Computed values

r²SCAN run on rhombohedral Ba₃WO₆ (No. 148), biaxial ε_∥ = -0.8%, (0001) plane finished: strain normal to the (0001) plane = 0.988 %
PBEsol run on rhombohedral ScGaN₂ (No. 166), biaxial ε_∥ = +1%, (0001) plane finished: strain normal to the (0001) plane = -0.480 %
rev-vdW-DF2 run on trigonal Ge₂SbGaTe₅ (No. 156), biaxial ε_∥ = -1.5%, (0001) plane finished: strain normal to the (0001) plane = 1.616 %
r²SCAN run on hexagonal Hf₅ZrN₆ (No. 187), biaxial ε_∥ = -2%, (0001) plane finished: strain normal to the (0001) plane = 0.899 %